Simulation summary

## α-cristobalite SiO2(101) surface with 4.9 single silanol groups per nm², band of the Si-O stretch of OH bonded to Si (mixed with the bend of OH bonded to Si; one mode per cell) at the reacting site after the step O-Hf(OMe)3* → O-HfH(OMe)2* + H2C=O (earlier: Hf(OMe)4 monomer binds at O-H and loses OMe as MeOH), 1.6 nm² cell
rev-vdW-DF2 results
remark: the product may have lower forms
mean length of the bonds involved in the stretch: 1.627 angstrom